We ran r²SCAN+U+rVV10 on tetragonal ZnFeI4 (space group I-4, No. 82) and found that its zz component of the I electric-field-gradient tensor in its principal axis system is -33.0 ×10²¹ V/m², its (Vxx − Vyy)/Vzz at the I site is 0.83, its abs(CQ) for I is 549 MHz and its max. NQR freq. (I) is 149 MHz.